{"formula": "YAl3N4", "sg": "P63mc", "xc": "DFT (r2SCAN)", "mass density [g/cm³]": 3.86, "energy above the convex hull of competing phases [meV atom⁻¹]": 178, "cohesive energy (E_coh) [eV/atom]": 5.79}
{"formula": "Cu2 Lu1 P3 Zn2", "sg": "R-3m", "xc": "DFT (r2SCAN)", "mass density [g/cm³]": 6.65, "energy above the convex hull of competing phases [meV atom⁻¹]": 35, "cohesive energy (E_coh) [eV/atom]": 3.74, "N(EF) [per eV per atom]": 0.08}